Simulation summary

Within vdW-DF2, the (010) surface of CoAsS (Pmn21) (13.6 Å film) is found to have an average DOS within approximately ±0.2 eV of the Fermi level of 0.210 states/eV per atom.
The (111) surface of Cu3Sn (Pm-3m) (4.4 Å film) was studied in rMS-RPBEl, where its average DOS within approximately ±0.2 eV of the Fermi level equals 0.514 states/eV per atom.
Within hybrid DFT (HSE06), a (111) slab of WNb (about 7 Å thick) is found to have an average DOS within approximately ±0.2 eV of the Fermi level of 0.812 states/eV per atom.
Within hybrid DFT (HSE06), Al2CuPd2Y3Mg(110) surface (Amm2) (5.7 Å film) is found to have an average DOS within approximately ±0.2 eV of the Fermi level of 0.495 states/eV per atom.
Within DFT (r2SCAN), Zn5Cu4(100) surface (I4/mmm) (7.9 Å film) (remark: doubtful) is found to have an average DOS within approximately ±0.2 eV of the Fermi level of 0.243 states/eV per atom.
FePdOTe (P4/nmm) was studied in DFT (LDA), where its average DOS within approximately ±0.2 eV of the Fermi level equals 0.806 states/eV per atom, its spin polarisation near the Fermi level equals -37.96 % and its highest spin magnetic moment among all atomic sites equals 2.615 Bohr magnetons.
VHf6As2 (P-62m) was studied in hybrid DFT (HSE06), where its average DOS within approximately ±0.2 eV of the Fermi level equals 0.570 states/eV per atom.
Within DFT (r2SCAN), YB2C2(101) surface (I4/mcm) (12.7 Å film) is found to have an average DOS within approximately ±0.2 eV of the Fermi level of 0.146 states/eV per atom.
Tc2P3(100) surface (C2/m) (5.1 Å film) was studied in DFT (r2SCAN), where its average DOS within approximately ±0.2 eV of the Fermi level equals 0.537 states/eV per atom.
Within DFT (r2SCAN), the (110) surface of HfZr3VN5 (I4mm) (4.5 Å film) (remark: not the ground state) is found to have an average DOS within approximately ±0.2 eV of the Fermi level of 0.402 states/eV per atom, a spin polarisation near the Fermi level of -8.30 % and a highest spin magnetic moment among all atomic sites of 1.789 Bohr magnetons.
MnTaGe (P-62m) was studied in DFT (PBEsol), where its average DOS within approximately ±0.2 eV of the Fermi level equals 0.607 states/eV per atom, its spin polarisation near the Fermi level equals 33.62 % and its highest spin magnetic moment among all atomic sites equals 0.718 Bohr magnetons.
Within DFT (r2SCAN), Au3Pd3Mg(10-10) surface (P63/m) (12.8 Å film) is found to have an average DOS within approximately ±0.2 eV of the Fermi level of 0.275 states/eV per atom.
The (11-20) surface of Zr2PtPdGa2 (P-6m2) (4.5 Å film) was studied in DFT (PBEsol), where its average DOS within approximately ±0.2 eV of the Fermi level equals 1.105 states/eV per atom.
Within hybrid DFT (HSE06), AuLuSi (P-6m2) is found to have an average DOS within approximately ±0.2 eV of the Fermi level of 0.137 states/eV per atom.
NiAs-type AlP(10-10) surface (9.3 Å film) was studied in DFT (r2SCAN), where its average DOS within approximately ±0.2 eV of the Fermi level equals 0.179 states/eV per atom.
CuCoHf2Ge2 (P3m1) was studied in AM05, where its average DOS within approximately ±0.2 eV of the Fermi level equals 0.246 states/eV per atom.
The (101) surface of Ta5Rh4Pd (P4/mmm) (11.2 Å film) was studied in vdW-DF3-opt2, where its average DOS within approximately ±0.2 eV of the Fermi level equals 0.857 states/eV per atom.
Within mBEEF, SnAgAu4(100) surface (C2/m) (9.6 Å film) (remark: doubtful) is found to have an average DOS within approximately ±0.2 eV of the Fermi level of 0.292 states/eV per atom.
Within DFT (r2SCAN), anticotunnite Mg2Si(001) surface (16.0 Å film) is found to have an average DOS within approximately ±0.2 eV of the Fermi level of 0.140 states/eV per atom.
Within LDA (VWN), MoTa2Ti(010) surface (Immm) (4.6 Å film) is found to have an average DOS within approximately ±0.2 eV of the Fermi level of 1.576 states/eV per atom.
Within vdW-DF, IrLa2(10-10) surface (P-3m1) (14.6 Å film) is found to have an average DOS within approximately ±0.2 eV of the Fermi level of 1.054 states/eV per atom.
BiYLa(100) surface (P4/nmm) (11.5 Å film) was studied in BEEF-vdW, where its average DOS within approximately ±0.2 eV of the Fermi level equals 1.418 states/eV per atom.
Within DFT (r2SCAN), Ga2Y4O (I4/mmm) is found to have an average DOS within approximately ±0.2 eV of the Fermi level of 0.334 states/eV per atom.
Ir3V(311) surface (Pm-3m) (3.4 Å film) was studied in DFT (r2SCAN), where its average DOS within approximately ±0.2 eV of the Fermi level equals 1.316 states/eV per atom.